Simulation summary

Ba2H3Br [P-3m1] / r2SCAN, quasi-harmonic to first order / mean linear thermal expansion at 300 K by r2SCAN: 24.2 10⁻⁶/K / mean Grüneisen parameter at 300 K by r2SCAN: 1.64
Mg$_{2}$Pd$_{5}$CdPb$_{2}$ [R3m] / r2SCAN, quasi-harmonic to first order / mean linear thermal expansion at 300 K by r2SCAN: 20.5 10⁻⁶/K / mean Grüneisen parameter at 300 K by r2SCAN: 2.83 / thermal pressure coefficient at 300 K by r2SCAN: 6.48 MPa/K
Sr$_{2}$BeSi$_{2}$O$_{7}$ [P$\bar{4}$2$_{1}$m] / r2SCAN, quasi-harmonic to first order / mean linear thermal expansion at 300 K by r2SCAN: 7.3 10⁻⁶/K / mean linear thermal expansion from 300 to 1000 K by r2SCAN: 8.9 10⁻⁶/K / mean Grüneisen parameter at 300 K by r2SCAN: 1.09 / thermal pressure coefficient at 300 K by r2SCAN: 2.40 MPa/K
GdF$_{3}$ [P6$_{3}$/m] / r2SCAN, quasi-harmonic to first order / mean linear thermal expansion at 300 K by r2SCAN: 12.8 10⁻⁶/K / mean linear thermal expansion from 300 to 1000 K by r2SCAN: 14.0 10⁻⁶/K / mean Grüneisen parameter at 300 K by r2SCAN: 1.00 / thermal pressure coefficient at 300 K by r2SCAN: 2.53 MPa/K
TmIr$_{3}$B$_{2}$ [P6/mmm] / r2SCAN, quasi-harmonic to first order / mean linear thermal expansion at 300 K by r2SCAN: 8.9 10⁻⁶/K / mean linear thermal expansion from 300 to 1000 K by r2SCAN: 9.8 10⁻⁶/K / mean Grüneisen parameter at 300 K by r2SCAN: 2.57 / thermal pressure coefficient at 300 K by r2SCAN: 7.05 MPa/K / thermal expansion along a at 300 K by r2SCAN: 5.4 10⁻⁶/K / thermal expansion along b at 300 K by r2SCAN: 5.4 10⁻⁶/K
Tm2Cd2Zn15 [R-3m] / r2SCAN, quasi-harmonic to first order / mean linear thermal expansion at 300 K by r2SCAN: 19.0 10⁻⁶/K / mean Grüneisen parameter at 300 K by r2SCAN: 2.06 / thermal pressure coefficient at 300 K by r2SCAN: 5.17 MPa/K
NaAgTe [P4/nmm] / r2SCAN+rVV10, quasi-harmonic to first order / mean linear thermal expansion at 300 K by r2SCAN: 32.3 10⁻⁶/K / mean Grüneisen parameter at 300 K by r2SCAN with dispersion forces: 2.02 / thermal pressure coefficient at 300 K by r2SCAN: 3.25 MPa/K
Li6Nd(BO3)3 [P21/c] / r2SCAN, quasi-harmonic to first order / mean linear thermal expansion at 300 K by r2SCAN: 15.8 10⁻⁶/K / mean linear thermal expansion from 300 to 1000 K by r2SCAN: 18.4 10⁻⁶/K / mean Grüneisen parameter at 300 K by r2SCAN: 1.34 / thermal pressure coefficient at 300 K by r2SCAN: 3.54 MPa/K
Y$_{2}$Ir$_{3}$Al$_{9}$ [Cmcm] / r2SCAN, quasi-harmonic to first order / mean linear thermal expansion at 300 K by r2SCAN: 8.4 10⁻⁶/K / mean linear thermal expansion from 300 to 1000 K by r2SCAN: 9.1 10⁻⁶/K / mean Grüneisen parameter at 300 K by r2SCAN: 1.54 / thermal pressure coefficient at 300 K by r2SCAN: 3.43 MPa/K
Eu2SiO4 [P21/c] / r2SCAN, quasi-harmonic to first order / mean linear thermal expansion at 300 K by r2SCAN: 10.3 10⁻⁶/K / mean linear thermal expansion from 300 to 1000 K by r2SCAN: 11.3 10⁻⁶/K / mean Grüneisen parameter at 300 K by r2SCAN: 1.26 / thermal pressure coefficient at 300 K by r2SCAN: 2.87 MPa/K
B1 NbC / r2SCAN+rVV10, quasi-harmonic to first order / mean linear thermal expansion at 300 K by r2SCAN: 6.1 10⁻⁶/K / mean linear thermal expansion from 300 to 1000 K by r2SCAN: 7.3 10⁻⁶/K / mean Grüneisen parameter at 300 K by r2SCAN: 2.05 / thermal pressure coefficient at 300 K by r2SCAN: 5.70 MPa/K; vs experiment: linear thermal expansion coefficient = 6.65 10⁻⁶/K (293 to 1373 K)
CaGeN2 [I-42d] / r2SCAN, quasi-harmonic to first order / mean linear thermal expansion at 300 K by r2SCAN: 8.9 10⁻⁶/K / mean Grüneisen parameter at 300 K by r2SCAN: 1.25 / thermal pressure coefficient at 300 K by r2SCAN: 2.91 MPa/K / thermal expansion along a at 300 K by r2SCAN: -1.7 10⁻⁶/K / thermal expansion along b at 300 K by r2SCAN: -1.7 10⁻⁶/K / thermal expansion along c at 300 K by r2SCAN: 30.1 10⁻⁶/K